Crystal, Space group, Case, Functional, Remark, Result
SnZrS2Te2, -, "nanosheet, biaxial strain ε∥ = +1.5%", WC, doubtful, work function φ 5.10 eV
HfZr4VN6, No. 6, -, AM05, -, calculated energy gap 0.00 eV
Co3Ni5B4, No. 38, pressure: 4 GPa, MACE-MPA-0 (machine-learned potential), -, mean atomic volume 8.6 Å³/atom
InAl6Sb5As2, No. 44, -, HSEsol, -, calculated minimum vertical band gap 1.385 eV
InAlPSb, Pmm2, -2% biaxial strain in the (001) plane, PET-OMat-S (machine-learned potential), without LO-TO splitting, highest optical phonon frequency at Γ 369 cm^-1
Cu2CdSnO4, No. 164, -, PBEsol, doubtful, DOS within ~0.2 eV of EF 0.426 states/eV per atom
Hf2NS, P4/mmm, -, PBE, -, DOS within ~0.2 eV of EF 0.512 states/eV per atom; avg. Fermi velocity vF 8.092 10⁵ m/s
TiMoRh3Co3, No. 99, -, PBEsol, -, elastic stiffness constant C33 412.5 GPa; elastic stiffness constant C44 193.0 GPa; Hill-averaged Poisson ratio 0.260; longitudinal sound velocity vl (polycrystalline) 6.754 km/s; polycrystalline transverse sound velocity 3.846 km/s; Debye temperature ΘD from the average sound velocity 549.0 K